Computed values

| formula | space group | system | functional | result |
|---|---|---|---|---|
| KBe2BO3F2 | R32, no. 155 | +0.8% axial strain in the [11-20] direction | GGA-PBEsol | strain energy 0.412 meV/atom; uniaxial normal stress (compression negative) 1.568 GPa |
| 3C-SiC | - | under biaxial strain of +2.25% in the (110) plane | EDIP (force field) | strain energy 15.82 meV/atom; average in-plane normal stress (+ tensile, − compressive) 10.58 GPa |
| CdInAlO4 | R3m, no. 160 | under biaxial strain of +0.8% in the (11-20) plane | MACE-MPA-0+D3(BJ) (machine-learned potential) | strain energy 1.186 meV/atom; average in-plane normal stress (+ tensile, − compressive) 1.911 GPa |
| In2O3 | C2/m, no. 12 | +0.5% axial strain in the [001] direction | GGA-PBEsol | strain energy 0.101 meV/atom; uniaxial normal stress (compression negative) 0.589 GPa |
| AlSbO4 | P3_121, no. 152 | under biaxial strain of +3% in the (0001) plane | PET-OMAD-S (machine-learned potential) | strain energy 3.348 meV/atom; average in-plane normal stress (+ tensile, − compressive) 1.131 GPa |
| ordered WS0.5Se1.5 | Pmn2_1, no. 31 | +1.8% shear, axes [100] and [010] | rev-vdW-DF2 | strain energy 0.333 meV/atom; shear component of the stress tensor 0.304 GPa |
| In5AlP6 | Pm, no. 6 | +2% (001) biaxial strain, out-of-plane dimension fixed | PET-MAD-S 1.6+D3(BJ) (machine-learned potential) | strain energy 9.798 meV/atom; average in-plane normal stress (+ tensile, − compressive) 3.084 GPa |
| SnGeSi10 | Cm, no. 8 | -3% (100) biaxial strain, out-of-plane dimension fixed | MACE-MPA-0 (machine-learned potential) | strain energy 26.37 meV/atom; average in-plane normal stress (+ tensile, − compressive) -6.841 GPa |
| ordered Sn0.2Si0.8C | P3m1, no. 156 | uniaxial strain ∥ [1-100]: -3%, transverse dimensions constant | PET-MAD-S 1.6 (machine-learned potential) | strain energy 13.56 meV/atom; uniaxial normal stress (compression negative) -12.95 GPa |
| ZrSiO4 | F-43m, no. 216 | under biaxial strain of -1% in the (110) plane | r²SCAN | strain energy 1.593 meV/atom; average in-plane normal stress (+ tensile, − compressive) -1.079 GPa |
| Pb3SnTi2O9 | P4mm, no. 99 | under biaxial strain of -1.5% in the (001) plane | GGA-PBEsol | strain energy 0.745 meV/atom; average in-plane normal stress (+ tensile, − compressive) -0.667 GPa |
| Fe3CoPt4Ni4 | Pmm2, no. 25 | +1% axial strain in the [100] direction | PET-OMat-S (machine-learned potential) | strain energy 0.638 meV/atom; uniaxial normal stress (compression negative) 1.558 GPa |
| PtS2 | P-3m1, no. 164 | +2% axial strain in the [1-100] direction | optB88-vdW | strain energy 3.692 meV/atom; uniaxial normal stress (compression negative) 3.203 GPa |
| GaInAsBi | P3m1, no. 156 | under biaxial strain of +2% in the (11-20) plane | LDA | strain energy 6.866 meV/atom; average in-plane normal stress (+ tensile, − compressive) 1.943 GPa |
| B2 HfRu | - | under biaxial strain of -2% in the (110) plane | MACE-MPA-0 (machine-learned potential) | strain energy 14.26 meV/atom; average in-plane normal stress (+ tensile, − compressive) -6.865 GPa |
| ordered TiPtSi0.5Ge0.5 | P-4m2, no. 115 | -2.4% axial strain in the [100] direction | PET-OMAD-S (machine-learned potential) | strain energy 5.412 meV/atom; uniaxial normal stress (compression negative) -4.239 GPa |